Computed values

r2SCAN meta-GGA gives a (10-10)-oriented surface of AuCu3Sn4 [P-3m1] (3.6-Å-thick slab) a surface energy of 0.64 J/m^2.
DFT (PBEsol) gives Nb2MoRu4Ag [P4/mmm] a DOS within ~0.4 eV of E_F of 0.772 states/eV per atom.
DFT-LDA gives a (001)-oriented surface of Li9BiSb2 [Immm] (20.8-Å-thick slab) an E_vac − E_VBM of 3.97 eV.
HSE06 hybrid DFT predicts that the (11-20) surface of Sr6Pt2Au [P-31m] (11.1 Å film) (remark: doubtful) has a DOS within ~0.2 eV of E_F of 0.446 states/eV per atom.
SCAN+rVV10 gives a (10-10)-oriented surface of KYTe2 [R-3m] (7.7-Å-thick slab) an E_vac − E_VBM of 4.62 eV.
DFT-LDA predicts that the (11-20) surface of VS [P-6m2] (7.8 Å film) (remark: doubtful: it includes the strain energy of another functional's geometry) has a surface energy of 1.91 J/m^2.
PET-OMat-S (machine-learned potential) gives Nb2MoZn [P4/mmm] a lowest q = 0 optical phonon frequency ν_opt (minus sign if imaginary) of 125.5 cm⁻¹.
OFR2 predicts that Mg2AgGeTe4 [I-42m] has a DOS within ~0.4 eV of E_F of 0.309 states/eV per atom.
OFR2 predicts that RuIr2Co [I-4m2] (remark: doubtful: it includes the strain energy of another functional's geometry) has a heat of formation of 0.04 eV/atom.
HSE06 hybrid DFT gives Ti2CO [P4/mmm] a calculated band gap of 0.00 eV.
HSE06 hybrid DFT gives a substitutional manganese impurity at the gallium site (MnGa) (site 1 of 2) in monoclinic Ga2S3 (1/24 substitution) a ΔE_sub of 0.61 eV.
DFT (PBEsol) gives the (100) surface of Li3ClI2 [Imm2] (4.3 Å film) an electron affinity (EA) of 1.95 eV.
HISS gives a free-standing 2D crystal of InGeS3 [P-31m] (1 monolayer) an electron affinity (EA) of 4.11 eV.
r²SCAN+D3(BJ)-ATM predicts that a substitutional phosphorus impurity at the copper site (PCu) in 2H-CuAlO2 [P63/mmc] (1/8 substitution) (remark: doubtful: the moment doesn't fit the electron count, so bands are partly filled on this k-mesh) has a calculated max. energy gap near E_F of 1.018 eV and a calculated highest occupied to lowest unoccupied eigenvalue gap of 0.000 eV.
r2SCAN meta-GGA predicts that neutral interstitial hydrogen (H(i)) in SrPdP [P-6m2] (24-atom host supercell) (remark: doubtful) has a DOS within ~0.4 eV of E_F of 0.348 states/eV per atom.
DFT (PBEsol) gives a (101)-oriented surface of VMo4GeSi2 [I4/mcm] (6.5-Å-thick slab) a surface energy of 2.41 J/m^2.
MVS gives a (10-10)-oriented surface of ZrCoZn [P-62m] (5.9-Å-thick slab) a WF of 3.76 eV.
HSE06 hybrid DFT predicts that a (110)-oriented surface of Nb3Ru [Cmcm] (10.4-Å-thick slab) has a DOS within ~0.2 eV of E_F of 0.511 states/eV per atom.
HSE06 hybrid DFT gives the (11-20) surface of LiBaP [P63/mmc] (6.7 Å film) a nearest-neighbor distance averaged over all atoms of 2.658 Å, a film thickness (nucleus to nucleus) of 4.597 Å and a shortest interatomic distance of 2.331 Å.
SCAN gives Ge substituting for P in monazite-type BiPO4 [P21/c] (1 in 4) a total magnetization of the cell of 0.929 Bohr magnetons and a largest single-site spin moment (m_max) of 0.166 Bohr magnetons.
DFT (PBEsol) gives a (110)-oriented surface of Nb5Pd4Au [P4/mmm] (3.9-Å-thick slab) a WF of 4.28 eV.
PET-MAD-S 1.6 (machine-learned potential) predicts that BaSr3Zn8Al2Sn6 [Fmm2] has a G_H of 16.47 GPa, a modulus of elasticity (Hill average) of 44.63 GPa, a highest zone-center phonon frequency of the computed cell of 215.1 cm⁻¹, an energy of mixing ΔE_mix (reference states: Ba2Zn4AlSn3 and Sr2Zn4AlSn3, both in space group P-4m2) of 2.527 meV/atom, a Poisson's ratio (Voigt–Reuss–Hill average) of 0.355 and a longitudinal acoustic velocity (polycrystalline average) of 3.507 km/s.
HSE06 hybrid DFT gives LaSnSe [P4/nmm] a calculated band gap of 0.00 eV.
r²SCAN+D3(BJ)-ATM gives a neutral Nb-on-Ga antisite in Nb2MoGa2 [P4/mbm] (30-atom cell, from the pure elements) an E_f of 3.49 eV.